Computed values

crystal  symmetry  system  functional  result
Ta$_2$Co$_2$AlSb  No. 122  -  r2SCAN  rms displacement along one axis at 298 K (Ta) 0.055 Å; rms displacement along one axis at 298 K (Co) 0.057 Å; rms displacement along one axis at 298 K (Al) 0.066 Å; rms displacement along one axis at 298 K (Sb) 0.056 Å
beta-SiB$_3$  -  evaluated at temperature T = 600 K  r2SCAN  median free path (heat carriers) 86 nm; median speed (heat carriers) 6.5 km/s; median lifetime (heat carriers) 12 ps
type-II clathrate Ge  Fd-3m  -  r2SCAN  mean on site force constant (Ge) 181 N/m
NdCrOS$_2$  No. 12  evaluated at temperature T = 300 K  r2SCAN  lattice thermal conductivity within one 100 nm grain (a) 4.0 W/(m K); lattice thermal conductivity within one 100 nm grain (b) 8.3 W/(m K); lattice thermal conductivity within one 100 nm grain (c) 3.2 W/(m K)